r2SCAN+rVV10 run on TiTaS4 (space group C2/m, no. 12) finished: states at the Fermi level = 0.37 per eV per atom